Simulation summary

We ran r²SCAN on LaSc4Zn5 (P4/mmm, No. 123) and found that its shear modulus is 40.4 GPa, its Young's modulus is 102 GPa, its Poisson ratio is 0.27, its density is 5.40 g/cm³, its hydrostatic bulk modulus is 73.0 GPa and its universal anisotropy index is 1.5.
When As4Co3La2Rh (P-4m2, No. 115) is calculated with r²SCAN, the shear modulus is 67.9 GPa, the Young's modulus is 174 GPa, the Poisson ratio is 0.28, the density is 8.30 g/cm³, the hydrostatic bulk modulus is 130 GPa and the universal anisotropy index is 0.21.